We ran MACE-MPA-0 (machine-learned potential) on sodium tantalum niobium oxide (Na2TaNbO6) (space group #146) and found that its lowest optical phonon frequency at Γ (imaginary shown as negative) is 89.14 cm⁻¹.